[PBE0-D4//rev-vdW-DF2] sublimation Ga2(C7H10F6NO2)2(Me)4(s) → Ga2(C7H10F6NO2)2(Me)4(g) (C7H10F6NO2 has SMILES COCCNCC([O-])(C(F)(F)F)C(F)(F)F), molecular crystal, P21/c symmetry, primitive-cell Z = 2, hypothetical structure with the In analogue as template (remark: the same calculation in rev-vdW-DF2 missed its lab check on differences between like compounds; the molecule's bonds changed as the crystal relaxed, so its structure may be wrong; the molecule's bonding changes as it leaves the crystal): magnitude of the static lattice energy (vibrations neglected) = 145.5 kJ mol⁻¹, subl. enthalpy (298 K, ΔE_static − 2RT approximation) = 140.5 kJ mol⁻¹, D4 dispersion contribution to the static sublimation energy = 130.9 kJ mol⁻¹
[rev-vdW-DF2 with HSE06 band edges] tungsten trioxide (WO3) (No. 14), Zn interstitial (Zn_i), Δμi = 0 for all elements, relative to the elemental phases (remark: a lower state may be missing; not checked against measurements): defect formation energy with EF halfway between the VBM and CBM = -2.88 eV, defect charge state q (EF at midgap) = 2 e
[ωB97M-V/SMD//B3LYP-D4] Si-O cleavage by aqueous HF/HCl in a Si(OH)F2-OSiH3 cluster representing SiO2, 3 additional explicit water molecules, 1 M preassociated etchant, associative pathway (remark: this method missed its lab check): gas-phase ΔEel part of the activation Gibbs energy at 25 °C = -52.4 kJ mol⁻¹, continuum solvation contribution to ΔG‡ at 25 °C = 27.1 kJ mol⁻¹, zero-point energy contribution to the Gibbs free energy of activation at 25 °C = 14.7 kJ mol⁻¹, thermal enthalpy component of the free energy barrier at 25 °C = -1.5 kJ mol⁻¹, entropic barrier −TΔS‡ at 25 °C = 57.4 kJ mol⁻¹
[r²SCAN+rVV10//rev-vdW-DF2] Ir(cyclo[C(CHCH3)CHCHCHCH]) adsorbed on Ir(111) (remark: the same calculation in rev-vdW-DF2 missed its lab check): E_f [reference phases: Ir(s), CH4(g), H2(g)] = 7.07 eV
[LAK on r²SCAN geometries] amorphous mixed oxide of indium, gallium and zinc in the atomic proportions 4:2:3, Zn atom (bonded to 5 O at 2.01 to 2.22 Å), defect-free quenched configuration #1 (remark: such values missed their lab check; a learned potential made the glass): nuclear quadrupole coupling constant C_Q of ⁶⁷Zn = -11.6 MHz
[HSE06 ΔSCF on r²SCAN geometries] amorphous mixed oxide of indium, gallium and zinc in the atomic proportions 1:4:1, In atom (neighbours O at 2.02, 2.06, 2.08, 2.20 and 2.56 Å; nearest metal Ga at 3.33 Å), defect-free quenched configuration #1 (remark: not checked against measurements; a learned potential made the glass): In 3d core-level shift (CLS) from the mean In binding energy in the pristine film = 0.13 eV
[HSE06 hybrid DFT] defect complex V_O + 2 H near the heterointerface of an amorphous SiO2 film on amorphous InGaZnO4, 1.3 Å into the a-InGaZnO4 from interface 1 (remark: one site in one model; a lower structure may be missing; the passivant doesn't stay bonded at the defect; includes a wider rearrangement of the stack; an unsure charge correction; not checked against measurements): energy change on passivation, atoms exchanged with H2 molecules, Fermi level at midgap of amorphous InGaZnO4 (negative if exothermic) = -3.51 eV
[RPBE//rev-vdW-DF2] Cu(cyclo[CCH2CH2CHCHCH2CH2CH]) adsorbed on Al-terminated θ-CuAl2(001) (remark: the same calculation in rev-vdW-DF2 missed its lab check; the surface itself rearranges): E_f [reference phases: Cu(s), CH4(g), H2(g)] = 9.84 eV
[transition-state theory on optB88-vdW//r²SCAN+rVV10 (no better than guessing on published processes)] bare Mo(110) versus amorphous SiO2 with 4.1 OH per nm², initial uptake of MoCl5 after the inhibitor imidazole (100 Pa; a full layer wherever it stays), precursor at 10 Pa (remark: r2SCAN+rVV10 missed its lab check on sticking probabilities; first steps on ideal surfaces, not a film's selectivity; one patch of a glass that a learned potential made; the slab has a lower form; this approach missed its lab check on selectivity; uptake on Mo(110) may be too high; uptake on SiO2 may be too low): log10[uptake rate on Mo(110) / uptake rate on SiO2] at 250 °C = 0.0, log10[uptake rate on Mo(110) / uptake rate on SiO2] at 400 °C = 0.4, log10[uptake rate on Mo(110) / uptake rate on SiO2] at 550 °C = 1.0
[r²SCAN+rVV10//rev-vdW-DF2] PH3 adsorbed on Ni-terminated δ-Ni2Si(100) (axes b < a < c) (remark: the same calculation in rev-vdW-DF2 missed its lab check on binding energies): G_ads (harmonic), 10 Pa, 200 °C = -0.56 eV, G_ads (harmonic), 10 Pa, 300 °C = -0.34 eV, G_ads (harmonic), 10 Pa, 400 °C = -0.13 eV
[ωB97M-V/SMD//B3LYP-D4] reaction of H3PO4 with Ga(OH)2(H2O)–AsH2 (model compound for GaAs) that cleaves the Ga–As linkage in aqueous solution, 1 further explicit water, etchant at 1 mol/L, a path on which the metal first binds the new group (remark: this method missed its lab check; the metal has fewer neighbors than in many solids, so may react far more easily than its film; the metal may hold too few waters; ωB97M-V's barriers on metals are below measured ones): free energy of activation ΔG_act (25 °C, max. rise from reactants or any prior minimum) = 67.3 kJ mol⁻¹, lg(k/s⁻¹) per bond from Eyring theory at 25 °C and c(etchant) = 1 mol/L = 1.0
[r2SCAN meta-GGA] wurtzite aluminum nitride (No. 186), C interstitial (C_i), lowest-energy configuration for each charge state (remark: not checked against measurements): (2+/+) thermodynamic transition level above the valence band edge = 1.52 eV, ∂(ε(+2/+1) − E_VBM)/∂P = 4 meV/GPa, pressure dependence of the (+2/+1) level depth below EC, d(EC − ET)/dP = 38 meV/GPa
[rev-vdW-DF2//r²SCAN+rVV10] otherwise hydrogen-terminated Si(001) 2x1 surface, reaction Si3H8(g) → Si2H5* + SiH3* (dissociative adsorption) at the two atoms of one dimer (bare Si and bare Si), A = 2.36 nm² per surface cell (remark: r2SCAN+rVV10 missed its lab check on barriers; a lower path may exist): forward reaction barrier from the adsorbed state = 0.59 eV, ΔE‡ measured from the infinitely separated reactants = 0.01 eV, barrier for the reverse reaction = 2.62 eV, effective energy barrier (largest climb from any state to any later state on the path) = 0.59 eV
[ωB97M-V//r²SCAN+rVV10] acetic acid adsorbed on bare α-quartz SiO2(0001), closed by siloxane bridges, non-dissociative adsorption, θ = 0.70 nm⁻² (remark: not checked against measurements): Ead (negative values indicate attraction to the surface) = -0.38 eV
[RPBE//rev-vdW-DF2] adlayer of RuCp on Ru(10-15), in-plane cell area 1.69 nm² (remark: not checked against measurements; a forced packing, past saturation): mean formation energy per adsorbate at 4.7 per nm², against Ru(s), CH4(g) and H2(g) = 6.97 eV
[r2SCAN meta-GGA] Al (Fm-3m), free-standing 2.96 nm thick (110) film, 21 atomic layers, 300 K, current along [001] (remark: not checked against measurements): ballistic conductance per unit width for a Fermi level shift of -0.2 eV = 44.5 G₀/nm, ballistic conductance per unit width for a Fermi level shift of -0.1 eV = 46.6 G₀/nm, ballistic conductance per unit width for a Fermi level shift of +0.1 eV = 44.3 G₀/nm, ballistic conductance per unit width for a Fermi level shift of +0.2 eV = 43.7 G₀/nm
[ωB97X-D3(BJ)] gaseous AlCl⁺, doublet, cation of: aluminium monochloride: ZPE = 0.038 eV, harmonic wave number ν̃_harm = 612 cm-1
[r²SCAN+rVV10] tBuNH2 adsorbed on bare Cu(111), coverage 1.14 per nm², intact: net atoms-in-molecules (Bader) charge on the adsorbate = 0.08 e, work function change upon adsorption = -1.36 eV
[LAK on r²SCAN geometries] amorphous In-Zn oxide (In:Zn = 1:1), Zn atom (neighbours O at 1.92, 1.98, 1.98 and 2.02 Å; nearest metal Zn at 3.06 Å; 4.19 Å from the defect) at interstitial H (charge 0; as H on metal; nearest metals Zn at 1.7 Å, In at 2.1 Å, In at 2.4 Å, In at 3.0 Å and In at 3.3 Å) (remark: a learned potential made the glass; the structure isn't a minimum in HSE06; the isotropic part lacks core polarization; this form is never the stable one in HSE06): isotropic ⁶⁷Zn hyperfine coupling constant = -10.5 MHz, ⁶⁷Zn HFC tensor principal value of least magnitude = -8.0 MHz, intermediate-magnitude principal value of the ⁶⁷Zn hyperfine tensor = -9.8 MHz, largest-magnitude principal value of the ⁶⁷Zn hyperfine tensor = -13.9 MHz
[r²SCAN-D4//ωB97X-D3(BJ)] gas-phase dissociative electron attachment e⁻ + Al(dmae) → Al + dmae⁻, dmae: 2-dimethylaminoethoxo (remark: not checked against measurements): minimum energy thermochemically required for the reaction at 0 K = 3.40 eV
[LAK + Landauer transport] Σ3 (110)/(114)[1-10] asymmetric tilt grain boundary in rock-salt ZrN (remark: the same calculation in r2SCAN missed its lab check on pure metals' clean boundaries): AR = 1.59 fΩ m², electron reflection coefficient R (mean), (110) side incidence = 64.6 %, electron reflection coefficient R (mean), (114) side incidence = 63.2 %, area-normalized Landauer conductance = 0.4016 ×10¹⁵ S/m²
[r²SCAN ΔSCF on r²SCAN+rVV10 geometries] bare, unpassivated amorphous InGaZnO4, surface Ga atom (bonded to 3 O, and to O of the adsorbate; 2.0 Å below the adsorbate-free surface's top heavy atom) beside reacted MoO2Cl2 (split into ClMoO2 (on Ga and O) and Cl (on Zn)), surface concentration Γ = 0.86 nm⁻² (remark: its lab check passed, but had no case like this; one small patch, and a learned potential made the glass; other products may be lower): ΔEB(Ga 2p3/2) relative to the substrate line = 0.63 eV, Ga 2p3/2 BE shift from the substrate line (initial-state part only) = 0.45 eV, final-state contribution to the Ga 2p3/2 core-level shift relative to the substrate peak = 0.18 eV
[HSE06 (partly with r²SCAN force constants) + T-matrix and Boltzmann transport] beta-silicon nitride (No. 176), As atom occupying a Si lattice site (As_Si), q = -1, As relaxed into a vacancy–As_i-like complex, phonon–electron scattering omitted, n_def = 1 × 10^20 cm^-3 (remark: the same calculation in r2SCAN missed its lab check on dopants that give free carriers; the defect's scattering is probably a little low; this method makes the pure crystal's conductivity far too high): average phonon-defect scattering rate at 2 THz due to force-constant changes only = 0.71 ns⁻¹, average phonon-defect scattering rate at 3 THz due to force-constant changes only = 9.0 ns⁻¹, average phonon-defect scattering rate at 4 THz due to force-constant changes only = 12 ns⁻¹, average phonon-defect scattering rate at 6 THz due to force-constant changes only = 140 ns⁻¹, average phonon-defect scattering rate at 8 THz due to force-constant changes only = 150 ns⁻¹, average phonon-defect scattering rate at 12 THz due to force-constant changes only = 130 ns⁻¹
[HSE06+rVV10 on r²SCAN+rVV10 geometries] Na single atom + V_S(top) in free-standing 1H-WS2 monolayer (remark: not checked against measurements): ΔE‡ for downward passage through the sheet, relative to the landing site on the upper face = 8.63 eV, penetration barrier from below, relative to the landing site = 8.23 eV